PBEsol run on Al4AsP3 (space group P-43m) finished: ρ_calc = 2.722 g/cc, mean nearest-neighbour (NN) spacing = 2.384 angstrom, a-axis lattice constant = 5.520 angstrom, average bond length from As to its 4 closest atoms = 2.430 angstrom, average bond length from P to its 4 closest atoms = 2.377 angstrom
PBEsol run on Ca4SbAsSe (space group P3m1) finished: ρ_calc = 3.217 g/cc, mean nearest-neighbour (NN) spacing = 2.920 angstrom, a-axis lattice constant = 4.823 angstrom, cell length c = 11.17 angstrom, average bond length from Sb to its 3 closest atoms = 3.003 angstrom, average bond length from As to its 3 closest atoms = 2.850 angstrom
r2SCAN run on Li4SeS3 (space group P3m1) finished: ρ_calc = 2.478 g/cc, mean nearest-neighbour (NN) spacing = 2.406 angstrom, a-axis lattice constant = 4.015 angstrom, cell length c = 9.740 angstrom, mean nearest-neighbour distance of S = 2.189 angstrom, mean nearest-neighbour distance of Se = 2.287 angstrom
PBE run on La2YScO6 (space group R3, #146) finished: ρ_calc = 5.660 g/cc, mean nearest-neighbour (NN) spacing = 2.200 angstrom, a-axis lattice constant = 5.910 angstrom, cell length c = 14.77 angstrom, average bond length from Y to its 6 closest atoms = 2.268 angstrom, average bond length from La to its 6 closest atoms = 2.488 angstrom
PBEsol run on GaAlP2 (space group Pmn21) finished: ρ_calc = 3.247 g/cc, mean nearest-neighbour (NN) spacing = 2.359 angstrom, a-axis lattice constant = 3.858 angstrom, cell length b = 7.720 angstrom, cell length c = 5.450 angstrom, average bond length from P to its 4 closest atoms = 2.362 angstrom
PBEsol run on Rb4AlGa3O8 (space group P-4m2, #115) finished: ρ_calc = 4.144 g/cc, mean nearest-neighbour (NN) spacing = 2.183 angstrom, a-axis lattice constant = 5.840 angstrom, cell length c = 8.294 angstrom, average bond length from Al to its 4 closest atoms = 1.740 angstrom, average bond length from Ga to its 4 closest atoms = 1.808 angstrom
rev-vdW-DF2 run on Bi2Sb6SeS11 (space group Pm, #6) finished: ρ_calc = 5.247 g/cc, mean nearest-neighbour (NN) spacing = 2.722 angstrom, a-axis lattice constant = 6.856 angstrom, cell length b = 3.950 angstrom, cell length c = 18.61 angstrom, cell angle beta (conventional cell) = 97.08 degrees
PBEsol run on In4AsPN2 (space group P-42m, #111) finished: ρ_calc = 5.983 g/cc, mean nearest-neighbour (NN) spacing = 2.310 angstrom, a-axis lattice constant = 5.482 angstrom, cell length c = 5.478 angstrom, average bond length from P to its 4 closest atoms = 2.506 angstrom, average bond length from N to its 4 closest atoms = 2.237 angstrom